Simulation summary

Formula & Space group & System & Method & Result & experiment \\
\hline
monoclinic Sc4In3N7 & C2/m & Pb_In (site 1 of 2), 16.7% Pb & r2SCAN meta-GGA & unit cell dimension a 10.30 Å; lattice constant b 4.592 Å; c-axis lattice parameter 7.285 Å; mean dopant-site bond length (CN = 6) 2.420 Å; change in average atomic volume 2.142 % & - \\
anatase TiO2 & I41/amd & - & DFT (PBE) & unit cell dimension a 3.803 Å; c-axis lattice parameter 9.712 Å & a = 3.782, c = 9.502 Å (anatase) \\
ThHg2 & - & (11-20) film, about 7 Å thick & DFT (PBEsol) & unit cell dimension a 7.401 Å; lattice constant b 8.363 Å; ⟨dNN⟩ 3.028 Å; out-of-plane distance between the outermost atoms 5.313 Å & - \\
tetragonal NiAgCu2Al2 & P4mm & Li_Ni, 1 in 4 & DFT (PBE) & unit cell dimension a 3.048 Å; c-axis lattice parameter 8.788 Å; mean dopant-site bond length (CN = 10) 2.571 Å; change in average atomic volume 0.690 % & - \\
tetragonal La2Sb & I4/mmm & Sn_Sb, 1 in 10 & DFT-LDA & unit cell dimension a 4.527 Å; c-axis lattice parameter 17.94 Å; mean dopant-site bond length (CN = 9) 3.312 Å; change in average atomic volume 0.269 % & - \\
tetragonal ordered Sn0.0625Ge0.0625Si0.875 & P-42m & Ga_Si (site 1 of 5), 1 in 28 & DFT (PBE) & unit cell dimension a 5.560 Å; c-axis lattice parameter 11.19 Å; mean dopant-site bond length (CN = 4) 2.451 Å; change in average atomic volume 0.607 % & - \\
monoclinic ordered W0.5Mo0.5Se0.5Te1.5 & C2/m & - & rev-vdW-DF2 & unit cell dimension a 28.44 Å; lattice constant b 3.479 Å; c-axis lattice parameter 6.016 Å; density ρ 8.443 g/cm³; ⟨dNN⟩ 2.640 Å; conventional unit-cell parameter β 101.4 deg & - \\
GeSi2N4 & Pm & - & DFT (PBEsol) & unit cell dimension a 7.736 Å; lattice constant b 2.965 Å; c-axis lattice parameter 7.766 Å; conventional unit-cell parameter β 119.7 deg & - \\
orthorhombic LiGaSSe & Pmn2_1 & Hg_Ga, 1 in 8 & DFT (PBEsol) & unit cell dimension a 3.802 Å; lattice constant b 8.294 Å; c-axis lattice parameter 5.565 Å; mean dopant-site bond length (CN = 4) 2.602 Å; change in average atomic volume 0.876 % & - \\
orthorhombic Li4TiO4 (lithium orthotitanate) & Cmcm & Pb_Ti, 1 in 4 & DFT (PBEsol) & unit cell dimension a 8.004 Å; lattice constant b 7.364 Å; c-axis lattice parameter 6.201 Å; mean dopant-site bond length (CN = 4) 2.064 Å; change in average atomic volume 2.795 % & - \\
InAlN2 & Pna21 & O substituting for N (site 2 of 2), 6.25% O & r2SCAN meta-GGA & unit cell dimension a 5.713 Å; lattice constant b 6.673 Å; c-axis lattice parameter 5.387 Å; mean dopant-site bond length (CN = 2) 1.887 Å; change in average atomic volume 0.842 % & - \\
monoclinic Li2Mo6P3Cl3 & Pm & - & PBE+D3(BJ) & unit cell dimension a 7.998 Å; lattice constant b 4.383 Å; c-axis lattice parameter 8.173 Å; density ρ 5.165 g/cm³; ⟨dNN⟩ 2.500 Å; conventional unit-cell parameter β 117.7 deg & - \\